Lu(OH)$_2$Br (#62) by r²SCAN+rVV10 → minimum O–H interatomic distance 0.97 angstrom, minimum Lu–O interatomic distance 2.27 angstrom, minimum H–Br interatomic distance 2.61 angstrom
barium cerium iron oxide Ba₂CeFe₂O₆ (R3̄m, rhombohedral) by r²SCAN+U → minimum Fe–O interatomic distance 1.86 angstrom, minimum Ce–O interatomic distance 2.25 angstrom, minimum Ba–O interatomic distance 2.73 angstrom